Calculated properties

Q: What does PBEsol give for the tin germanide SnGe (Amm2, no. 38) (-1.5% uniaxial strain along [100]) (remark: doubtful)?
A: The strain energy per atom is 1.999 meV per atom.

Q: What does PET-OMat-S (machine-learned potential) give for the palladium germanide Pd7Ge (Fm-3m, no. 225) (+2.4% biaxial strain in the (001) plane, other dimensions held)?
A: The strain energy per atom is 15.99 meV per atom and the ⟨σ∥⟩ (tension positive) is 6.467 GPa.

Task: estimate the PBEsol result for In3Ga4Sb3As4 (R3m, no. 160) (-1% biaxial strain in the (10-10) plane).
Answer: strain energy per atom 2.010 meV per atom and ⟨σ∥⟩ (tension positive) -1.123 GPa

Task: estimate the PET-OMat-S (machine-learned potential) result for NiRu3Co2 intermetallic (Amm2, no. 38) (+1.5% biaxial strain in the (100) plane).
Answer: strain energy per atom 7.341 meV per atom and ⟨σ∥⟩ (tension positive) 6.176 GPa

Q: What does r²SCAN give for PtLi7 intermetallic (Fm-3m, no. 225) (+3% biaxial strain in the (001) plane, other dimensions held)?
A: The strain energy per atom is 4.202 meV per atom.

Task: estimate the PBEsol result for chromium disilicide (CrSi2) (Fddd, no. 70) (+3.38% shear strain between [010] and [100]).
Answer: strain energy per atom 7.202 meV per atom and shearing stress 5.895 GPa

Q: What does rigid-ion Morse (force field) give for copper(I) chromite (CuCrO2) (P63/mmc, no. 194) (+0.75% biaxial strain in the (0001) plane)?
A: The strain energy per atom is 1.189 meV per atom and the ⟨σ∥⟩ (tension positive) is 2.230 GPa.

Task: estimate the PET-MAD-S 1.6 (machine-learned potential) result for CaGe2P2 (R-3m) (+1.6% biaxial strain in the (0001) plane, other dimensions held).
Answer: strain energy per atom 5.040 meV per atom and ⟨σ∥⟩ (tension positive) 2.331 GPa